Calculated properties

Formula; Space group; System; Functional; Maximum long-time d-shell magnetic moment in the paramagnetic phase [Bohr magnetons]; max. instantaneous d moment [Bohr magnetons]; Ratio of the quasiparticle effective mass to the band mass
MoNi2Al; P4/mmm; -; PBEsol+DMFT; 0.110; 1.774; 1.261
A15 Mo3Ir; -; uniaxial strain ε = -2% along [111]; PBEsol+DMFT; 0.142; 1.768; 1.112
Ni1 Pt1; R-3m, #166; -; PBEsol+DMFT; 0.520; 1.056; 2.355
Nb1 Si2 Ti2; P4/mbm, #127; -; PBEsol+DMFT; 0.096; 1.752; 1.123